Computed values

Cl-substituted hydroxylated hexagonal La₂O₃(0001) (rearranged OH termination, 0.8 OH replaced per nm²), lateral cell area of 1.20 nm² by r2SCAN+rVV10 -> surface-modification-induced change in vacuum level relative to the electrostatic potential at the slab center 0.26 eV
HF-exposed hydroxylated m-HfO₂(001) (starting surface 7.6 bridging OH/nm², HF uptake 5.7 per nm²), lateral cell area of 1.05 nm² by HSE06//r2SCAN+rVV10 (remark: a rebuilt layer, which a real surface needn't reach) -> surface-modification-induced change in vacuum level relative to the electrostatic potential at the slab center -0.27 eV
Ge(100)-p(2×2) + 4.7 F/nm², adsorbed on the bare buckled-dimer surface, lateral cell area of 1.28 nm² by RPBE//r2SCAN+rVV10 (remark: r2SCAN+rVV10 missed its lab check on level shifts) -> surface-modification-induced change in vacuum level relative to the electrostatic potential at the slab center 1.66 eV
hydroxylated wurtzite ZnO(0001) carrying 5.6 μ-OH per nm², after 1.8 HCl per nm² were adsorbed, lateral cell area of 1.08 nm² by HSE06//r2SCAN+rVV10 (remark: a rebuilt layer, which a real surface needn't reach; the polar slab has an unscreened field) -> surface-modification-induced change in vacuum level relative to the electrostatic potential at the slab center 1.56 eV
a rearranged form of amorphous SiO2 with OH, after replacing 0.7 OH per nm² by F, 1.45 nm² cell by HSE06//r2SCAN+rVV10 (remark: one patch of a glass that a learned potential made) -> surface-modification-induced change in vacuum level relative to the electrostatic potential at the slab center 0.16 eV
H-passivated Si(111) (one H per top Si atom) in which 0.9 H/nm² have been swapped for I, lateral cell area of 1.15 nm² by r2SCAN+rVV10 (remark: this method missed its lab check on level shifts) -> surface-modification-induced change in vacuum level relative to the electrostatic potential at the slab center 0.17 eV
hydroxylated anatase TiO₂(001) (4.7 nm⁻² terminal OH) with 4.7 nm⁻² adsorbed HF, lateral cell area of 1.28 nm² by rev-vdW-DF2//r2SCAN+rVV10 (remark: a rebuilt layer, which a real surface needn't reach) -> surface-modification-induced change in vacuum level relative to the electrostatic potential at the slab center -0.35 eV
clean AlN(10-10) surface after uptake of 13.0 F atoms/nm², lateral cell area of 0.93 nm² by HSE06//r2SCAN+rVV10 (remark: a rebuilt layer, which a real surface needn't reach; not fully relaxed) -> surface-modification-induced change in vacuum level relative to the electrostatic potential at the slab center 2.04 eV
fluorinated α-Al₂O₃ (0001) surface, bridging F density 15.3 nm⁻², following replacement of 2.9 O nm⁻² at 2 F per O, lateral cell area of 1.37 nm² by r2SCAN+rVV10 (remark: a rebuilt layer, which a real surface needn't reach) -> surface-modification-induced change in vacuum level relative to the electrostatic potential at the slab center 1.02 eV
β-Si₃N₄(0001) (6.0 NH₂/nm², 6.0 NH/nm²) after uptake of 5.3 HCl/nm², lateral cell area of 1.50 nm² by RPBE//r2SCAN+rVV10 -> surface-modification-induced change in vacuum level relative to the electrostatic potential at the slab center 1.44 eV
hydroxylated β-Ga₂O₃(010) (starting terminal/bridging OH = 5.8/5.8 nm⁻²) with Br substituting for OH at a coverage of 8.7 Br nm⁻², lateral cell area of 1.37 nm² by RPBE//r2SCAN+rVV10 (remark: a rebuilt layer, which a real surface needn't reach) -> surface-modification-induced change in vacuum level relative to the electrostatic potential at the slab center 1.78 eV
initially bare monoclinic ZrO2(-111), after adsorbing 0.8 HCl per nm², 1.33 nm² cell by r2SCAN+rVV10 -> surface-modification-induced change in vacuum level relative to the electrostatic potential at the slab center 0.11 eV
initially bare bixbyite In2O3(111), after replacing 1.7 O per nm² by 2 F each, 1.78 nm² cell by RPBE//r2SCAN+rVV10 -> surface-modification-induced change in vacuum level relative to the electrostatic potential at the slab center 0.44 eV